Simulation summary

Calculations on monoclinic Cu4HfMg2O8Ti (C2) (wavelength: 589) with HSE06 with independent particles, at 589 nm yield a sub-direct-gap refractive index at 589 nm calculated with the HSE06 hybrid functional of 2.25 and a HSE06 birefringence at 589 nm (if below the direct band gap) of 0.170.
Calculations on HgZnS2 (I-42d) with r2SCAN+rVV10 yield a ΔHf of -0.58 eV per atom.
Calculations on monoclinic La2O6Sr (C2/m) with HSE06 yield a calculated direct band gap of 5.03 eV.
With HSE06, we obtain for AgIn2AlO5 (P-6m2) a calculated direct band gap of 3.36 eV and a bandgap calculated with spin–orbit coupling (SOC) of 2.35 eV.